We ran DFT (r2SCAN) on Ni2ScSn2Ti [R3m] and found that its shear modulus is 57 GPa and its tensile modulus is 147 GPa. We ran r2SCAN+U on Cu6O8Sc [Fm-3m] and found that its shear modulus is 44 GPa and its tensile modulus is 121 GPa.